wurtzite aluminum nitride, Na_Al, charge 0, spin 1, about Cs symmetry, nucleus: N with 3 Al at 1.88 to 1.91 Å and 1 Na at 2.21 Å, with the most spin, mean of 2 alike | HSE06 | isotropic part of the nitrogen-14 hyperfine tensor: 10.1 MHz | axial part b of the ¹⁴N hyperfine interaction (A∥ = a_iso + 2b): 17.9 MHz | quadrupolar coupling constant CQ for nitrogen-14: 5.34 MHz | η_EFG: 0.03 | site spin magnetisation (Voronoi-cell integration): 0.761 electrons | atomic s spin population ρs (PAW sphere): 0.017 electrons